Calculated properties

TASK gives Mg2Cd3S3Se2 (Imm2) (-0.5% uniaxial strain along [001]) a computed energy gap of 2.95 eV.
HSE06 gives double perovskite LiBa2O6I an electron effective mass m* of 0.58 m0.